| crystal | symmetry | case | theory | bulk modulus [GPa] |
|---|---|---|---|---|
| AuPt2 | P-3m1 | - | DFT-r2SCAN | 229 |
| rock-salt SnAs | Fm-3m | at 1 GPa | PET-OMAD-S (machine-learned potential) | 74 |
| K3Sc3TeSe5 | Cm | - | PET-OMat-S (machine-learned potential) | 38 |
| In5N2PAs2 | R3m | - | PET-OMAD-S (machine-learned potential) | 72 |